First-principles data

tetragonal Mg₃PtAu₂ in P4/mmm by OFR2 → calculated VBM–CBM gap 0.0 eV